{"compound": "Ag2Li3", "space_group": "P4/mmm", "system": "(110) facet, 4.5 Å film", "method": "r2SCAN", "remark": "doubtful", "density of states within about 0.2 eV of the Fermi level [states/eV per atom]": 0.292}
{"compound": "NbTa2HfC4", "space_group": "I4/mmm", "method": "PBE", "density of states within about 0.4 eV of the Fermi level [states/eV per atom]": 0.283}